Hg6ZnS2Se5 [R3m]
functional: PBEsol
volume per atom: 27 Å³/atom

Mn1 Se1 Te1 [P3m1]
functional: rVV10
volume per atom: 24 Å³/atom

AgZnSn [P63mc]
functional: AM05
volume per atom: 23 Å³/atom

As3 P1 Si2 Zn2 [C2]
functional: PBEsol
volume per atom: 21 Å³/atom

Al1 Y1 Zn4 [P6/mmm]
functional: PBEsol
volume per atom: 17 Å³/atom

Au4 Ba1 Pt1 [Cmmm], at 2 gigapascals
functional: r²SCAN
volume per atom: 21 Å³/atom

Pb1 S2 Se2 Sn2 Zn1 [Cm]
functional: MACE-MPA-0 (machine-learned potential)
volume per atom: 28 Å³/atom

Pd3 Pt1 Sc2 [R-3m]
functional: SevenNet-l3i5 (machine-learned potential)
volume per atom: 18 Å³/atom

Ba2AgP [R3m]
functional: PET-MAD-S 1.6+D3(BJ) (machine-learned potential)
volume per atom: 37 Å³/atom

Hg1 Mg4 O6 Zn1 [P-3m1]
functional: AM05
volume per atom: 10 Å³/atom

Ba1 C1 Sn1 Sr2 [P4/mmm]
functional: r2SCAN-L
volume per atom: 32 Å³/atom

Pb3 Se3 Sn1 Te1 [R3m]
functional: PET-OMat-S (machine-learned potential)
volume per atom: 31 Å³/atom

Cd2Hg2S3Se [Pmm2]
functional: AM05
volume per atom: 26 Å³/atom

Br1 Cs2 I1 O8 [I-4m2]
functional: SG4
volume per atom: 22 Å³/atom

Br6 Ca1 Cs2 Sr1 [Fm-3m]
functional: MACE-MPA-0 (machine-learned potential)
volume per atom: 41 Å³/atom

TiSnPtSe6 [P3m1]
functional: r2SCAN+rVV10
volume per atom: 23 Å³/atom